Calculated properties

compound, symmetry, system, functional, remark, integrated spin magnetization in the atom's Voronoi volume [electrons]
m-HfO2, -, "pair made of Lu at the Hf position and a vacancy on the O sublattice, charge 0, spin 1/2, on the O site with 3 Hf at a mean 2.08 Å, about C1 symmetry, nucleus: Hf with 6 O at 2.03 to 2.22 Å, with the most spin", DD-PBE0 on HSE06 geometries, -, 0.288
diamond cubic Si, Fd-3m, "S on Si's site next to interstitial N, charge 0, spin 1/2, about Cs symmetry, nucleus: Si with 4 Si at 2.36 to 2.37 Å, 3.8 Å from the atom with the most spin, mean of 2 alike", r2SCAN on HSE06 geometries, the cell is far too small for this state, 0.015
Si2N2O, Cmc21, "Cr on Si's site, charge 0, spin 1, about C1 symmetry, nucleus: Cr with 1 O at 1.73 Å and 3 N at 1.82 to 1.84 Å, part of the defect and with the most spin", r2SCAN on HSE06 geometries, -, 1.853
monoclinic ZrO2, -, "pair made of Ti at the Zr position and a vacancy on the O sublattice, charge 0, spin 1, on the O site with 3 Zr at a mean 2.09 Å, about C1 symmetry, nucleus: Zr with 6 O at 2.04 to 2.16 Å, 4.14 Å from the atom with the most spin", DD-PBE0 on HSE06 geometries, -, 0.152
4H-SiC, -, "pair made of B at the Si position and vanadium at the Si position, 4H polytype, charge -1, spin 1/2, on the hexagonal site of Si and the quasi-cubic site of Si, about C1 symmetry, nucleus: C with 1 B at 1.73 Å, 2 Si at 1.87 to 1.88 Å and 1 V at 1.95 Å, 1.95 Å from the atom with the most spin", r2SCAN on HSE06 geometries, -, -0.022
wurtzite GaN, P63mc, "Cd on Ga's site next to interstitial F, charge -1, spin 1/2, about C1 symmetry, nucleus: Cd with 4 N at 2.15 to 2.52 Å and 1 F at 2.37 Å, part of the defect, 2.52 Å from the atom with the most spin", DD-PBE0 on HSE06 geometries, -, 0.024
HfZrO4, #7, "pair made of Ga at the Hf position and the H interstitial, polar orthorhombic phase, Hf and Zr in alternate (001) planes, charge +1, spin 1/2, about C1 symmetry, nucleus: Hf with 7 O at 2.02 to 2.23 Å, 2.02 Å from the atom with the most spin", PBEsol on HSE06 geometries, "a lower, rearranged state exists", -0.011
HfSiO4, I41/amd, "La on Hf's site next to La on Hf's site, charge -1, spin 1/2, about C2h symmetry, nucleus: Si with 4 O at 1.60 to 1.61 Å, 1.61 Å from the atom with the most spin, mean of 2 alike", r2SCAN on HSE06 geometries, -, -0.007
diamond-cubic Ge, -, "substitutional vanadium, at the measured lattice, charge -1, spin 1, about Td symmetry, nucleus: Ge with 3 Ge at 2.44 Å and 1 V at 2.47 Å, 2.47 Å from the atom with the most spin, mean of 4 alike", PBEsol on HSE06 geometries, -, -0.008
zinc-blende SiGe, -, "vanadium at the Si position, an ordered alloy, charge -1, spin 1, about Td symmetry, nucleus: Si with 4 Ge at 2.39 to 2.40 Å, 7.87 Å from the atom with the most spin, mean of 12 alike", r2SCAN on HSE06 geometries, -, -0.003
tetragonal rutile SnO2, -, "pair made of Ga at the Sn position and Ta at the Sn position, charge +1, spin 1/2, about Cs symmetry, nucleus: Sn with 6 O at 2.06 to 2.07 Å, 4.66 Å from the atom with the most spin", r2SCAN on HSE06 geometries, -, -0.001
zircon (ZrSiO4), -, "pair made of Al at the Si position and the H interstitial, charge -1, spin 1/2, about C1 symmetry, nucleus: Zr with 8 O at 2.17 to 2.34 Å and 1 H at 2.49 Å, with the most spin", PBEsol on HSE06 geometries, this charge is never the stable one, 0.479
hexagonal La2O3, P-3m1, "Ge on La's site next to N on O's site, charge +3, spin 1/2, on the O site with 4 La at a mean 2.39 Å, about C1 symmetry, nucleus: La with 7 O at 2.32 to 2.85 Å and 1 N at 2.86 Å, 2.86 Å from the atom with the most spin", PBEsol on HSE06 geometries, -, 0.007
rutile (TiO2), -, "Mn at the Ti position, charge +1, spin 2, about C1 symmetry, nucleus: Ti with 6 O at 1.81 to 2.19 Å, 3.82 Å from the atom with the most spin, mean of 2 alike", r2SCAN on HSE06 geometries, "a lower, rearranged state exists", -0.015
cubic diamond (C), -, "pair made of substitutional Si and a C self-interstitial, charge +1, spin 1/2, about Cs symmetry, nucleus: Si with 4 C at 1.74 to 1.78 Å, part of the defect, 2.33 Å from the atom with the most spin", DD-PBE0 on HSE06 geometries, -, 0.031
3C-GaP, -, "pair made of Si at the Ga position and a vacancy on the P sublattice, charge +1, spin 1/2, about Cs symmetry, nucleus: Ga with 4 P at 2.36 to 2.37 Å, 7.66 Å from the atom with the most spin, mean of 2 alike", PBEsol on HSE06 geometries, this charge is never the stable one, 0.010